First-principles data

| Compound | Case | Functional | Remark | (0/-1) charge transition level above the VBM of monolayer WSe₂ [eV] |
|---|---|---|---|---|
| O dangling bond (backed by one Hf) near the interface of amorphous HfO₂ on monolayer WSe₂ | 1.3 Å into the amorphous HfO2 from interface 1 | HSE06+D3(BJ) | one site in one model; one charge is only metastable; this method missed its lab check | -0.04 |